Computed values

Within hybrid DFT (HSE06), In3Al3P2As4 in P3m1, #156 (biaxially strained by -0.75% in the (0001) plane) is found to have an a-axis lattice constant of 4.078 Å, a lattice constant c of 20.31 Å, a density of 4.467 g cm⁻³, a mean nearest-neighbour distance of 2.476 Å, a minimum first-shell coordination distance d_min of In of 2.557 Å and a longest In bond length in the first coordination shell of 2.634 Å.

Sr4PbSnS6 in C2/m, #12 was studied in PET-MAD-S 1.6 (machine-learned potential) (remark: without LO-TO splitting), where its highest-frequency Γ mode without LO–TO splitting equals 250 1/cm.

Ni8FeCo in Cmmm (on the lattice of Rh8FeCo) was studied in DFT (PBEsol), where its calculated band gap E_g equals 0.0 eV.

Mo7Ni in P2/m was studied in DFT (PBEsol), where its lowest zone-center optical phonon frequency (negative if imaginary) equals -79.18 1/cm.

Within hybrid DFT (HSE06), IrMo4Al5 in P4/mmm, #123 is found to have a heat of formation of -0.2 eV atom⁻¹.

Within DFT (r2SCAN), Pt3Rh2Al in Cmmm, #65 is found to have an electronic DOS in a window of about ±0.4 eV centered on the Fermi energy of 1.077 states/eV per atom, an isotropic shear modulus μ (Hill approximation) of 95.20 GPa, a VRH Young's modulus of 253.5 GPa, an isotropic Poisson ratio (VRH) of 0.331, an isotropic aggregate V_P of 4.906 km/s and a polycrystalline transverse sound velocity of 2.464 km/s.

V3Si4Ge2 in C2, #5 was studied in PET-OMAD-S (machine-learned potential), where its mean atomic volume equals 13 Å3/atom.

Ta4CoRh in F-43m was studied in DFT (PBEsol) (remark: not the ground state; doubtful), where its heat of formation equals 0.5 eV atom⁻¹.